Calculated properties

Task: estimate the DFT (PBEsol) result for W8TiHf3 [R3m] (-1.6% uniaxial strain along [0001]).
Answer: DOS within ~0.4 eV of EF 0.475 states/eV per atom, strain energy 4.166 meV per atom and σ (uniaxial, tension positive) -4.575 GPa

Task: estimate the revTPSS result for TiSiGe [C2/m] (+2.4% biaxial strain in the (001) plane, other dimensions held).
Answer: DOS within ~0.4 eV of EF 0.347 states/eV per atom

Task: estimate the DFT-LDA result for PtSn2TiS8 [P2/m] (-0.75% uniaxial strain along [100]).
Answer: DOS within ~0.4 eV of EF 0.190 states/eV per atom

Task: estimate the DFT-LDA result for Cu3S4 [Fd-3m] (on the lattice of Co3S4).
Answer: DOS within ~0.4 eV of EF 0.678 states/eV per atom

Task: estimate the PBE+D3(BJ) result for V3NbS4Se4 [P3m1].
Answer: DOS within ~0.4 eV of EF 0.505 states/eV per atom, near-EF spin polarization -12.61 % and largest atomic spin magnetic moment 0.817 μ_B

Task: estimate the DFT (PBEsol) result for Nb3HfO8 [Immm].
Answer: DOS within ~0.4 eV of EF 0.530 states/eV per atom

Q: What does WC give for Ge2C [P3m1] (at 6 GPa)?
A: The DOS within ~0.4 eV of EF is 0.143 states/eV per atom.

Q: What does rev-vdW-DF2 give for α-AgF2 [Pbca]?
A: The DOS within ~0.4 eV of EF is 0.561 states/eV per atom.

Q: What does DFT (PBE) give for CoNi4Si10 [Immm] (+3% uniaxial strain along [001])?
A: The DOS within ~0.4 eV of EF is 0.243 states/eV per atom, the strain energy is 5.528 meV per atom and the σ (uniaxial, tension positive) is 4.747 GPa.

Q: What does optB88-vdW give for Al9Co2K [P6/mmm]?
A: The DOS within ~0.4 eV of EF is 0.289 states/eV per atom.

Q: What does rSCAN give for Al2TiHf3C2 [P-3m1]?
A: The DOS within ~0.4 eV of EF is 0.313 states/eV per atom.

Task: estimate the PBE+D3(BJ) result for Mo3ReS8 [Pmm2] (-1.5% biaxial strain in the (010) plane).
Answer: DOS within ~0.4 eV of EF 0.229 states/eV per atom, strain energy 6.276 meV per atom and ⟨σ∥⟩ (tension positive) -3.765 GPa

Task: estimate the rev-vdW-DF2 result for ReMo3S4Te4 [Pm] (at 0.5 GPa).
Answer: DOS within ~0.4 eV of EF 0.358 states/eV per atom

Q: What does r2SCAN meta-GGA give for NiCo5Fe6 [Pmmm]?
A: The DOS within ~0.4 eV of EF is 0.546 states/eV per atom, the near-EF spin polarization is -52.76 % and the largest atomic spin magnetic moment is 3.099 μ_B.

Q: What does WC give for Pd2PSb2Br [P21]?
A: The DOS within ~0.4 eV of EF is 0.349 states/eV per atom.

Q: What does RPBE give for Ir4Ti2ZrHfSi4 [Pm]?
A: The DOS within ~0.4 eV of EF is 0.602 states/eV per atom.

Task: estimate the WC result for VLaLiAs2 [Pmmm] (spins alternating (001) planes).
Answer: DOS within ~0.4 eV of EF 0.631 states/eV per atom and largest atomic spin magnetic moment 2.026 μ_B

Task: estimate the DFT-LDA result for Ti2WHfO8 [Pmm2].
Answer: DOS within ~0.4 eV of EF 0.140 states/eV per atom

Q: What does DFT (PBE) give for TaNb [P4/nmm] (P4/nmm order with 75% unlike pairs)?
A: The DOS within ~0.4 eV of EF is 1.374 states/eV per atom and the energy per atom referenced to the P4/nmm-ordered phase with 25% unlike pairs is -0.940 meV per atom.

Q: What does DFT (PBEsol) give for Pt2FeMn [Pmmm]?
A: The DOS within ~0.4 eV of EF is 0.685 states/eV per atom and the largest atomic spin magnetic moment is 3.392 μ_B.

Experimentally, Fe0.5Ni0.5 (alloy, Fm-3m) has an ordered moment of 2.6 μB (for Fe, neutron diffraction and magnetometry).
Task: estimate the DFT (PBE) result for FeNi [Fmmm].
Answer: DOS within ~0.4 eV of EF 0.970 states/eV per atom, near-EF spin polarization -36.93 % and largest atomic spin magnetic moment 2.598 μ_B

Q: What does SCAN give for ReW3O12 [Cm] (at 5 GPa)?
A: The DOS within ~0.4 eV of EF is 0.114 states/eV per atom.

Q: What does r2SCAN meta-GGA give for HfNbTi2O8 [Cmm2] (+2% uniaxial strain along [100])?
A: The DOS within ~0.4 eV of EF is 0.298 states/eV per atom, the near-EF spin polarization is 68.72 % and the largest atomic spin magnetic moment is 0.408 μ_B.

Task: estimate the DFT (PBE) result for NbVO4 [P21] (spins alternating (001) planes).
Answer: DOS within ~0.4 eV of EF 0.504 states/eV per atom, largest atomic spin magnetic moment 1.528 μ_B and energy relative to the ferromagnetically initialized configuration 116.4 meV per V atom